Calculated properties

Nd5AgTe4 in Immm by r2SCAN (remark: 4f moments left out) -> magnetization M 0.00 μ_B/atom
Ca3CuAg in P21/m by r2SCAN -> magnetization M 0.00 μ_B/atom
Hf15SbN8 in Imm2 by r2SCAN -> magnetization M 0.00 μ_B/atom
Na2O2 in P-62m by r2SCAN -> magnetization M 0.00 μ_B/atom
Y2Co2In in P4/mbm by r2SCAN -> magnetization M 0.40 μ_B/atom
Ta4Al2C in Fd-3m by r2SCAN -> magnetization M 0.00 μ_B/atom
Ga24WB7N32 in P1 by r2SCAN -> magnetization M 0.05 μ_B/atom
ordered Mg0.75Cd0.25Te in P-43m by r2SCANh -> magnetization M 0.00 μ_B/atom
Cu16MnGa15Se24S8 in P1 by r2SCAN -> magnetization M 0.06 μ_B/atom
BaErAl3SiO3N4 in P63mc by r2SCAN+rVV10 (remark: 4f moments left out) -> magnetization M 0.00 μ_B/atom
HfGeTe4 in Cmc21 by HSE06+D3 -> magnetization M 0.00 μ_B/atom
ZrTi2Te in Cmcm by r2SCAN -> magnetization M 0.00 μ_B/atom
TaS5 in P21/m by r2SCAN+D4 -> magnetization M 0.00 μ_B/atom
ZnPtO3 in R-3 by r2SCAN -> magnetization M 0.00 μ_B/atom
CsAsSe2 in P21/c by r2SCAN -> magnetization M 0.00 μ_B/atom
Zr7V(P2O7)8 in P-1 by PBE0 (remark: the magnetic order is undecided) -> magnetization M 0.01 μ_B/atom